Calculated properties

hydroxylated (101) face of α-cristobalite (SiO₂) bearing 4.9 Q³ silanols per nm², etch step (*O)3SiF + HCl(g) + NH3(g) → (*O)2SiClF + *OH + NH3(g) (HCl breaking the Si-O back bond, with NH3 as the proton's relay), supercell cross-section 1.63 nm² by HSE06-D3(BJ)//r2SCAN+rVV10 (remark: r2SCAN+rVV10 missed its lab check on barriers; a better way to the gas may need less; a higher saddle may lie on the way; a proton is already shared or passed in the adsorbed state; the saddle covers only a later part of the step) -> overall barrier height (greatest energy of any state above any preceding one, desorption steps included) 2.68 eV